crystal	theory	heat of formation [eV per atom]	observed
B33 PtZr	SCAN	-1.4	formation enthalpy -0.99 eV/atom